DFT results

trigonal InAl3PAs3 [P3m1, no. 156] by HISS => calculated minimum direct energy gap 2.203 eV
InSb-IV [Cmcm, no. 63], Sn_Sb defect (6-fold site), 1/12 substitution by DFT-HSE06 (remark: doubtful) => ΔE_sub 0.4 eV
NaMnCl3 [R-3] by DFT-HSE06 (remark: doubtful) => hole effective mass m_h* harmonically averaged over directions 3.779 mₑ
triclinic BiTe2Br4 [P-1, no. 2], free-standing 2D crystal, 2 layers thick by r²SCAN+D3(BJ) => EA 5.7 eV